Computed values

crystal & symmetry & system & method & remark & result \\
\hline
HBr + Ga(OH)2(SbH2)(H2O) → GaBr(OH)2(H2O) + SbH3 (in water) & - & undissociated molecules at 1 mol/L in pure water, no explicit solvent & ωB97M-V/C-PCM//B3LYP-D4 & checked against only a few measurements & G(products) − G(reactants) at 25 °C -70.1 kJ/mol \\
gas-phase dissociative ionization e⁻ + 4-MeC6H4NH2 → C7H8N⁺ (SMILES Cc1ccc([NH])cc1) + H + 2 e⁻ & - & parent molecule: 4-methylaniline & r2SCAN-D4//ωB97X-D3(BJ) & - & thermodynamic energy threshold E_thr at 0 K 11.34 eV \\
TiB2 & P6/mmm & Cu migration by the vacancy mechanism, on Ti's site, paired with a vacancy of Ti & r2SCAN & not checked against measurements; may not be converged with the cell's size & solute–vacancy binding energy (positive = attractive) -0.15 eV \\
F-terminated wurtzite ZnO(10-10) with 11.9 F/nm² & - & reaction Zn(py)* + 2 F* → Zn vacancy + ZnF2(py)(g) (py = pyridine) at a top Zn atom (originally bonded to 4 F and 1 O), 1.34 nm² cell & r2SCAN+rVV10 & not checked against measurements; a state may be metastable; the surface is metastable, as it has a lower form & E_des of the etch product 2.94 eV \\
unsupported (001) thin film of brookite-phase TiO2 with 10 cation layers & - & indexed on a 9.2 × 5.4 × 5.1 Å cell, bare & one-shot HSE06 on r2SCAN+rVV10 orbitals and geometries & not checked against measurements; these methods wrongly put other TiO2 phases below rutile & E − E_bulk(rutile, P42/mnm) 103.8 meV per cation; bulk transformation energy from rutile (P42/mnm) to the polymorph from which the slab was cut -42.7 meV per cation \\
Ca-doped, O-deficient tetragonal HfO2 (P42/nmc) with Ca on 3.12% of cation sites and compensating vacancies on 1.56% of O sites & - & clamped to the polar phase's (111) plane at -1% biaxial strain, in its own lowest orientation, one quasi-random Hf31CaO63 cell & PBEsol & the same calculation in r2SCAN+rVV10 missed its lab check; the tetragonal cell is distorted, and is tetragonal only on average & relative energy with respect to the ferroelectric Pca2_1 film 41.2 meV per formula unit \\
diamond cubic Si & - & substitutional Ru impurity, neutral, 1e20 defects/cm³ & HSE06 (partly with r2SCAN force constants) + T-matrix and Boltzmann transport & the same calculation in r2SCAN missed its lab check; from a small supercell, whose images affect the defect strongly & lattice thermal conductivity at 300 K with a boundary scattering length of 20 nm 13.6 W/(m K); lattice thermal conductivity at 300 K with a boundary scattering length of 100 nm 26.4 W/(m K); lattice thermal conductivity at 300 K with a boundary scattering length of 1000 nm 41.6 W/(m K) \\
elementary step AlBrCl2* + * → AlBrCl* + Cl* on Al3Ti(110) with Al termination & - & - & rev-vdW-DF2 & this method missed its lab check & energy barrier for the surface reaction from the adsorbed initial state 0.22 eV; ETS relative to the gas-phase reactant -1.90 eV \\